Computed values

antipolar orthorhombic (Pbca) HfO2 with Al on 18.8% of the cation sites and compensating vacancies on 4.69% of the O sites, stress-free, one quasi-random Hf26Al6O61 cell / DFT (LDA) (remark: not checked against measurements) / smallest pseudocubic lattice constant: 4.956 angstrom / second-longest pseudocubic lattice parameter: 4.959 angstrom / longest pseudocubic lattice parameter: 5.088 angstrom
HfO2:Gd (6.25 cat%) in the monoclinic P21/c phase with compensating V_O on 1.56% of sites, zero pressure, one Hf30Gd2O63 SQS / DFT-PBEsol (remark: not checked against measurements) / smallest pseudocubic lattice constant: 5.137 angstrom / second-longest pseudocubic lattice parameter: 5.188 angstrom / longest pseudocubic lattice parameter: 5.302 angstrom
Mg-doped tetragonal (P42/nmc) HfO2 with Mg on 6.25% of cation sites and compensating vacancies on 3.12% of O sites, zero pressure, one Hf30Mg2O62 SQS / DFT-PBEsol (remark: not checked against measurements; the tetragonal cell is distorted, and is tetragonal only on average) / smallest pseudocubic lattice constant: 5.060 angstrom / second-longest pseudocubic lattice parameter: 5.060 angstrom / longest pseudocubic lattice parameter: 5.131 angstrom
ZrO2:Sr (9.38 cat%) in the monoclinic P21/c phase with compensating V_O on 4.69% of sites, zero pressure, one Zr29Sr3O61 SQS / DFT-HSE06 (remark: not checked against measurements) / smallest pseudocubic lattice constant: 5.200 angstrom / second-longest pseudocubic lattice parameter: 5.214 angstrom / longest pseudocubic lattice parameter: 5.360 angstrom
Hf0.5Zr0.5O2 + 3.12 at.% Ca (cation basis), orthorhombic Pbca, antipolar, with 1.56% of O sites empty to balance the dopant charge, epitaxially strained to the (001) plane of the polar phase at -3% biaxial strain, in its own lowest-energy orientation, single Zr16Hf15CaO63 SQS / DFT-PBEsol (remark: not checked against measurements) / smallest pseudocubic lattice constant: 4.888 angstrom / second-longest pseudocubic lattice parameter: 5.088 angstrom / longest pseudocubic lattice parameter: 5.289 angstrom
tetragonal (P42/nmc) HfO2 with Be on 3.12% of the cation sites and compensating vacancies on 1.56% of the O sites, clamped to the polar phase's (001) plane at 0% biaxial strain, in its own lowest orientation, one quasi-random Hf31BeO63 cell / DFT (LDA) (remark: not checked against measurements; the tetragonal cell is distorted, and is tetragonal only on average) / smallest pseudocubic lattice constant: 4.992 angstrom / second-longest pseudocubic lattice parameter: 5.002 angstrom / longest pseudocubic lattice parameter: 5.182 angstrom
La-doped tetragonal (P42/nmc) Hf0.5Zr0.5O2 with La on 6.25% of cation sites and compensating vacancies on 1.56% of O sites, epitaxially strained to the (001) plane of the polar phase at -1% biaxial strain, in its own lowest-energy orientation, single Hf15Zr15La2O63 SQS / r2SCAN+rVV10 (remark: not checked against measurements; the tetragonal cell is distorted, and is tetragonal only on average) / smallest pseudocubic lattice constant: 5.015 angstrom / second-longest pseudocubic lattice parameter: 5.131 angstrom / longest pseudocubic lattice parameter: 5.228 angstrom
monoclinic (P21/c) HfO2, clamped to the polar phase's (111) plane at -1% biaxial strain, in its own lowest orientation / DFT-r2SCAN (remark: not checked against measurements; the monoclinic phase is strongly distorted) / smallest pseudocubic lattice constant: 5.047 angstrom / second-longest pseudocubic lattice parameter: 5.162 angstrom / longest pseudocubic lattice parameter: 5.382 angstrom
t-phase ZrO2 (space group P42/nmc) with 12.5 cation% In and 12.5 cation% Ta, zero pressure, one Zr24In4Ta4O64 SQS / DFT-HSE06 (remark: not checked against measurements; the tetragonal cell is distorted, and is tetragonal only on average) / smallest pseudocubic lattice constant: 5.069 angstrom / second-longest pseudocubic lattice parameter: 5.090 angstrom / longest pseudocubic lattice parameter: 5.311 angstrom
monoclinic (P21/c) ZrO2 with Si on 6.25% of the cation sites, with the dopants filling adjacent cation planes in turn, normal to the polar phase's b axis, stress-free, Zr30Si2O64 cell / DFT-HSE06 (remark: not checked against measurements) / smallest pseudocubic lattice constant: 5.122 angstrom / second-longest pseudocubic lattice parameter: 5.138 angstrom / longest pseudocubic lattice parameter: 5.353 angstrom
monoclinic Hf0.5Zr0.5O2, space group P21/c, with Ge substituted on 6.25% of the cation sublattice, epitaxially strained to the (001) plane of the polar phase at -3% biaxial strain, in its own lowest-energy orientation, single Hf15Zr15Ge2O64 SQS / DFT-PBEsol (remark: not checked against measurements) / smallest pseudocubic lattice constant: 4.864 angstrom / second-longest pseudocubic lattice parameter: 5.109 angstrom / longest pseudocubic lattice parameter: 5.399 angstrom
P42/nmc ZrO2 containing 6.25 cation% Al, 6.25 cation% Y and compensating vacancies on 3.12% of O sites, zero pressure, one Zr28Al2Y2O62 SQS / DFT (LDA) (remark: not checked against measurements) / smallest pseudocubic lattice constant: 5.032 angstrom / second-longest pseudocubic lattice parameter: 5.054 angstrom / longest pseudocubic lattice parameter: 5.060 angstrom
HfO2:La (6.25 cat%) in the monoclinic P21/c phase with compensating V_O on 1.56% of sites, epitaxially strained to the (001) plane of the polar phase at -3% biaxial strain, in its own lowest-energy orientation, single Hf30La2O63 SQS / r2SCAN+rVV10 (remark: not checked against measurements) / smallest pseudocubic lattice constant: 4.892 angstrom / second-longest pseudocubic lattice parameter: 5.106 angstrom / longest pseudocubic lattice parameter: 5.384 angstrom
HfO2 (Pca2₁) doped with Ti at 6.25% of the cation sublattice, epitaxially strained to the (111) plane of the polar phase at 0% biaxial strain, in its own lowest-energy orientation, single Hf30Ti2O64 SQS / DFT-r2SCAN (remark: not checked against measurements) / smallest pseudocubic lattice constant: 5.009 angstrom / second-longest pseudocubic lattice parameter: 5.043 angstrom / longest pseudocubic lattice parameter: 5.244 angstrom
Si-substituted Hf0.5Zr0.5O2 with the tetragonal P42/nmc structure and an Si cation fraction of 12.5%, zero pressure, one Hf14Zr14Si4O64 SQS / DFT (LDA) (remark: not checked against measurements; the tetragonal cell is distorted, and is tetragonal only on average) / smallest pseudocubic lattice constant: 4.959 angstrom / second-longest pseudocubic lattice parameter: 5.019 angstrom / longest pseudocubic lattice parameter: 5.147 angstrom
Si-substituted Hf0.5Zr0.5O2 with the tetragonal P42/nmc structure and an Si cation fraction of 6.25%, zero pressure, one Hf15Zr15Si2O64 SQS / DFT-HSE06 (remark: not checked against measurements; the tetragonal cell is distorted, and is tetragonal only on average) / smallest pseudocubic lattice constant: 5.044 angstrom / second-longest pseudocubic lattice parameter: 5.066 angstrom / longest pseudocubic lattice parameter: 5.207 angstrom
Hf0.5Zr0.5O2:Al (6.25 cat%) in the monoclinic P21/c phase with compensating V_O on 1.56% of sites, epitaxially strained to the (001) plane of the polar phase at -1% biaxial strain, in its own lowest-energy orientation, single Hf15Zr15Al2O63 SQS / DFT (LDA) (remark: not checked against measurements) / smallest pseudocubic lattice constant: 4.928 angstrom / second-longest pseudocubic lattice parameter: 5.127 angstrom / longest pseudocubic lattice parameter: 5.251 angstrom
Hf0.5Zr0.5O2 (Pca2₁) doped with Ti at 6.25% of the cation sublattice, epitaxially strained to the (111) plane of the polar phase at -2% biaxial strain, in its own lowest-energy orientation, single Hf15Zr15Ti2O64 SQS / DFT (LDA) (remark: not checked against measurements) / smallest pseudocubic lattice constant: 4.948 angstrom / second-longest pseudocubic lattice parameter: 4.958 angstrom / longest pseudocubic lattice parameter: 5.140 angstrom
Pbcn-phase Hf0.5Zr0.5O2 with Ce substituting 6.25% of the cations, epitaxially strained to the (111) plane of the polar phase at +2% biaxial strain, in its own lowest-energy orientation, single Hf15Zr15Ce2O64 SQS / r2SCAN+rVV10 (remark: not checked against measurements) / smallest pseudocubic lattice constant: 5.067 angstrom / second-longest pseudocubic lattice parameter: 5.217 angstrom / longest pseudocubic lattice parameter: 5.526 angstrom
tetragonal (P42/nmc) ZrO2 with Ga on 3.12% of the cation sites and Ta on 3.12% of the cation sites, stress-free, one quasi-random Zr30GaTaO64 cell / DFT-HSE06 (remark: not checked against measurements) / smallest pseudocubic lattice constant: 5.068 angstrom / second-longest pseudocubic lattice parameter: 5.068 angstrom / longest pseudocubic lattice parameter: 5.219 angstrom
tetragonal (P42/nmc) ZrO2 with Y on 6.25% of the cation sites and compensating vacancies on 1.56% of the O sites, clamped to the polar phase's (111) plane at +2% biaxial strain, in its own lowest orientation, one quasi-random Zr30Y2O63 cell / r2SCAN+rVV10 (remark: not checked against measurements; the tetragonal cell is distorted, and is tetragonal only on average) / smallest pseudocubic lattice constant: 5.127 angstrom / second-longest pseudocubic lattice parameter: 5.141 angstrom / longest pseudocubic lattice parameter: 5.243 angstrom
Pbcn-phase HfO2 with Sn substituting 3.12% of the cations, zero pressure, one Hf31SnO64 SQS / DFT-PBEsol (remark: not checked against measurements) / smallest pseudocubic lattice constant: 4.903 angstrom / second-longest pseudocubic lattice parameter: 5.200 angstrom / longest pseudocubic lattice parameter: 5.715 angstrom
t-phase HfO2 (space group P42/nmc) with 6.25 cation% Y and 6.25 cation% Nb, epitaxially strained to the (001) plane of the polar phase at 0% biaxial strain, in its own lowest-energy orientation, single Hf28Y2Nb2O64 SQS / DFT-PBEsol (remark: not checked against measurements; the tetragonal cell is distorted, and is tetragonal only on average) / smallest pseudocubic lattice constant: 5.029 angstrom / second-longest pseudocubic lattice parameter: 5.066 angstrom / longest pseudocubic lattice parameter: 5.236 angstrom
tetragonal (P42/nmc) Hf0.5Zr0.5O2 with Mg on 3.12% of the cation sites, compensating vacancies on 1.56% of the O sites and uncompensated vacancies on 3.12% of the O sites, stress-free, one quasi-random Zr16Hf15MgO61 cell / DFT (LDA) (remark: not checked against measurements; the tetragonal cell is distorted, and is tetragonal only on average) / smallest pseudocubic lattice constant: 5.023 angstrom / second-longest pseudocubic lattice parameter: 5.034 angstrom / longest pseudocubic lattice parameter: 5.089 angstrom
tetragonal (P42/nmc) HfO2 with Al on 12.5% of the cation sites and compensating vacancies on 3.12% of the O sites, with the dopants filling adjacent cation planes in turn, normal to the polar phase's c axis, stress-free, Hf28Al4O62 cell / r2SCAN+rVV10 (remark: not checked against measurements; the tetragonal cell is distorted, and is tetragonal only on average) / smallest pseudocubic lattice constant: 5.013 angstrom / second-longest pseudocubic lattice parameter: 5.052 angstrom / longest pseudocubic lattice parameter: 5.185 angstrom
tetragonal (P42/nmc) Hf0.5Zr0.5O2 with Mg on 3.12% of the cation sites and compensating vacancies on 1.56% of the O sites, clamped to the polar phase's (001) plane at -3% biaxial strain, in its own lowest orientation, one quasi-random Zr16Hf15MgO63 cell / DFT-PBEsol (remark: not checked against measurements) / smallest pseudocubic lattice constant: 4.882 angstrom / second-longest pseudocubic lattice parameter: 5.077 angstrom / longest pseudocubic lattice parameter: 5.204 angstrom
non-polar orthorhombic (Pbcn) HfO2 with N on 9.38% of the anion sites and compensating vacancies on 4.69% of the O sites, stress-free, Hf32O55N6 cell / DFT-r2SCAN (remark: not checked against measurements) / smallest pseudocubic lattice constant: 4.987 angstrom / second-longest pseudocubic lattice parameter: 5.242 angstrom / longest pseudocubic lattice parameter: 5.685 angstrom
Ca-doped tetragonal (P42/nmc) ZrO2 with Ca on 3.12% of cation sites and compensating vacancies on 1.56% of O sites, epitaxially strained to the (111) plane of the polar phase at -2% biaxial strain, in its own lowest-energy orientation, single Zr31CaO63 SQS / DFT (LDA) (remark: not checked against measurements) / smallest pseudocubic lattice constant: 5.022 angstrom / second-longest pseudocubic lattice parameter: 5.023 angstrom / longest pseudocubic lattice parameter: 5.101 angstrom
Hf0.5Zr0.5O2 + 6.25 at.% Ga (cation basis), orthorhombic Pbca, antipolar, with 1.56% of O sites empty to balance the dopant charge, epitaxially strained to the (111) plane of the polar phase at +2% biaxial strain, in its own lowest-energy orientation, single Hf15Zr15Ga2O63 SQS / DFT-PBEsol (remark: not checked against measurements) / smallest pseudocubic lattice constant: 5.045 angstrom / second-longest pseudocubic lattice parameter: 5.097 angstrom / longest pseudocubic lattice parameter: 5.254 angstrom
Hf0.5Zr0.5O2:Be (9.38 cat%) in the monoclinic P21/c phase with compensating V_O on 4.69% of sites, zero pressure, one Zr15Hf14Be3O61 SQS / r2SCAN+rVV10 (remark: not checked against measurements) / smallest pseudocubic lattice constant: 5.122 angstrom / second-longest pseudocubic lattice parameter: 5.162 angstrom / longest pseudocubic lattice parameter: 5.300 angstrom
antipolar Pbca phase of Hf0.5Zr0.5O2, epitaxially strained to the (001) plane of the polar phase at +1% biaxial strain, in its own lowest-energy orientation, single Hf16Zr16O64 SQS / DFT-PBEsol (remark: not checked against measurements) / smallest pseudocubic lattice constant: 4.969 angstrom / second-longest pseudocubic lattice parameter: 5.085 angstrom / longest pseudocubic lattice parameter: 5.295 angstrom
B-doped tetragonal (P42/nmc) Hf0.5Zr0.5O2 with B on 6.25% of cation sites and compensating vacancies on 1.56% of O sites, zero pressure, one Hf15Zr15B2O63 SQS / DFT-PBEsol (remark: not checked against measurements; the tetragonal cell is distorted, and is tetragonal only on average) / smallest pseudocubic lattice constant: 5.072 angstrom / second-longest pseudocubic lattice parameter: 5.073 angstrom / longest pseudocubic lattice parameter: 5.148 angstrom